* β-Ga2O3 (C2/m), C on O's site, charge +4, at a 4-fold site of Ga and a 3-fold site of O, C1 symmetry, local vibrational mode: the 3rd highest of 3 found about its light atoms, mostly of atoms other than the defect's C: DFT (r2SCAN) (remark: further local modes may be missing) share of the mode's kinetic energy (on an O 1.30 Å from the defect's C) 0.37, share of the mode's kinetic energy (on an O 1.29 Å from the defect's C) 0.32, share of the mode's kinetic energy (on an O 1.28 Å from the defect's C) 0.31